Calculated properties

When As1 Bi1 Ca2 Mg1 (Cmc2_1, no. 36) is calculated with HLE17, the average electron effective mass is 0.42 m₀.